Calculated properties

At the HSE06 level, a vacancy of La in hexagonal La2O3 in P-3m1 (charge 0, spin 1/2, about C1 symmetry, nucleus: La with 7 O at 2.27 to 2.86 Å, 3.35 Å from the atom with the most spin) (remark: a lower, rearranged state exists; the state is in doubt; the isotropic part lacks core polarization) shows a ¹³⁹La A-tensor principal component (smallest in magnitude) of -0.09 MHz, a principal ¹³⁹La hyperfine coupling of second-largest magnitude of 0.27 MHz and an eigenvalue of the ¹³⁹La hyperfine interaction tensor with the largest absolute value of 29.8 MHz.